DFT results

| Formula | Space group | Functional | net magnetization [μ_B/atom] |
|---|---|---|---|
| CaBe(CO3)2 | I-42d, #122 | HSE06 | 0.00 |